First-principles data

At the vdW-DF-cx level, orthorhombic BaCaLa₂O₅ (space group #71) (remark: doubtful: it includes the strain energy of another functional's geometry) shows a formation energy of -3.30 eV atom⁻¹. At the GGA-PBEsol level, orthorhombic TaMoGe₂Si₂ (space group #38) shows a formation energy of -0.37 eV atom⁻¹. According to PET-OMat-S (machine-learned potential), tetragonal AgIn₂Sn (space group #99) has a shear modulus (VRH average) of 5.32 GPa, an isotropic Young's modulus in the Voigt–Reuss–Hill (VRH) scheme of 15.34 GPa, an elastic constant C11 of 62.50 GPa, an elastic constant C12 of 27.51 GPa, an elastic constant C13 of 39.46 GPa and an elastic constant C33 of 53.57 GPa. In experiments on unstrained MnAlGe (Cu2Sb type, P4/nmm), a = 3.914, c = 5.933 Å. In experiments on unstrained MnAlGe (tetragonal, P4/nmm), the density is 5.65 g/cm³. According to r²SCAN, C38-type manganese aluminum germanide (-1% uniaxial strain along [001]) has a cell length a of 3.868 angstrom, a length of lattice vector c of 5.918 angstrom, a density ρ of 5.796 g/cc, a mean nearest-neighbour distance of 2.507 angstrom, a shortest Mn nearest-neighbour distance of 2.553 angstrom and a longest Mn bond length in the first coordination shell of 2.735 angstrom. At the LDA level, rhombohedral tungsten(III) chloride (space group #167) (remark: doubtful: a missing or small moment may come from starting with too little spin, or none) shows a lowest optical phonon frequency at Γ (imaginary shown as negative) of 109.4 cm-1. At the HISS level, Ba3In2As3P (space group C2) (at 1 GPa) shows a theoretical VBM–CBM gap of 1.80 eV. According to HSE, Cd3Hg2Se5 (space group R3m) (-1% biaxial strain in the (10-10) plane) has a theoretical Eg (direct) of 0.656 eV. According to AM05, tetragonal ScRuCoP₂ (space group #119) (remark: doubtful: it includes the strain energy of another functional's geometry) has a formation energy of -1.02 eV atom⁻¹.